Computed values

HSE06 with spin-orbit coupling run on monoclinic TlYP2Se6 [P2_1] finished: fraction of the CBM spin texture along a single axis (HSE06) = 88 %, HSE06 spin-splitting energy ΔE at the CBM = 3 meV, HSE06+SOC band gap = 2.04 eV, HSE06 share of the spin texture along one axis near the VBM = 93 %, valence-band-edge spin splitting calculated with HSE06 = 19 meV, α_R (CBM, HSE06) = 0.12 eV Å
HSE06 with spin-orbit coupling run on Bi3TeBr7 [P3m1] finished: fraction of the CBM spin texture along a single axis (HSE06) = 50 %, HSE06 spin-splitting energy ΔE at the CBM = 4 meV, HSE06+SOC band gap = 1.86 eV, valence-band-edge spin splitting calculated with HSE06 = 160 meV, α_R (CBM, HSE06) = 0.16 eV Å, overall weight of one spin axis in the CB-edge spin texture with the HSE06 hybrid functional = 50 %
HSE06 with spin-orbit coupling run on WSeBr4 [Cc] finished: fraction of the CBM spin texture along a single axis (HSE06) = 100 %, HSE06 spin-splitting energy ΔE at the CBM = 92 meV, HSE06+SOC band gap = 1.76 eV, HSE06 share of the spin texture along one axis near the VBM = 88 %, valence-band-edge spin splitting calculated with HSE06 = 43 meV, linear spin-splitting coefficient at the conduction band minimum (HSE06) = 0.42 eV Å
HSE06 with spin-orbit coupling run on monoclinic Cd3IBr5 [Cm] finished: fraction of the CBM spin texture along a single axis (HSE06) = 51 %, HSE06 spin-splitting energy ΔE at the CBM = 0.000 meV, HSE06+SOC band gap = 3.52 eV, HSE06 share of the spin texture along one axis near the VBM = 99 %, valence-band-edge spin splitting calculated with HSE06 = 7 meV, α_R (CBM, HSE06) = 0.09 eV Å
HSE06 with spin-orbit coupling run on trigonal PbAlIO6 [P312] finished: fraction of the CBM spin texture along a single axis (HSE06) = 50 %, HSE06 spin-splitting energy ΔE at the CBM = 15 meV, HSE06+SOC band gap = 3.25 eV, valence-band-edge spin splitting calculated with HSE06 = 2 meV, α_R (CBM, HSE06) = 0.34 eV Å, overall weight of one spin axis in the CB-edge spin texture with the HSE06 hybrid functional = 50 %
HSE06 with spin-orbit coupling run on trigonal Pb3Ga4O6(PO4)2 [P321] finished: fraction of the CBM spin texture along a single axis (HSE06) = 97 %, HSE06 spin-splitting energy ΔE at the CBM = 0.000 meV, HSE06+SOC band gap = 4.35 eV, valence-band-edge spin splitting calculated with HSE06 = 24 meV, α_R (CBM, HSE06) = 0.06 eV Å, overall weight of one spin axis in the CB-edge spin texture with the HSE06 hybrid functional = 97 %
HSE06 with spin-orbit coupling run on orthorhombic Rb2Po2O5 [Imm2] finished: fraction of the CBM spin texture along a single axis (HSE06) = 96 %, HSE06 spin-splitting energy ΔE at the CBM = 272 meV, HSE06+SOC band gap = 1.02 eV, HSE06 share of the spin texture along one axis near the VBM = 59 %, valence-band-edge spin splitting calculated with HSE06 = 555 meV, α_R (CBM, HSE06) = 2.48 eV Å
HSE06 with spin-orbit coupling run on chalcopyrite silver gallium ditelluride finished: fraction of the CBM spin texture along a single axis (HSE06) = 50 %, HSE06 spin-splitting energy ΔE at the CBM = 0.000 meV, HSE06+SOC band gap = 1.19 eV, HSE06 share of the spin texture along one axis near the VBM = 50 %, valence-band-edge spin splitting calculated with HSE06 = 17 meV, HSE06 valence-band split-off gap Δ_so = 0.823 eV [observed: band gap 1.35 eV (chalcopyrite)]